harmonic transition-state theory on RPBE//rev-vdW-DF2 run on the reaction (CH3)3CNH2* → CH3C(CH2)(CH3)NH2* + H* on Ru(0001) precovered with 1.9 (EtCp) per nm², 1.59 nm² cell (remark: any barrier to entering the layer is left out; may be too fast, as any rise to the separated fragments isn't counted) finished: log10(reaction probability per collision from the gas) at 300 °C, site blocking by the layer ignored = -13.4
harmonic transition-state theory on RPBE//rev-vdW-DF2 run on elementary step N2* → 2N* on Mo(110) in the presence of 7.1 NH* per nm², supercell area of 1.12 nm² (remark: the layer has a lower arrangement that the search missed; the layer rearranges into a higher form than its reference, and a lower one may exist; the search may have missed a lower arrangement of the layer; any barrier to entering the layer is left out) finished: log10(reaction probability per collision from the gas) at 300 °C, site blocking by the layer ignored = -8.0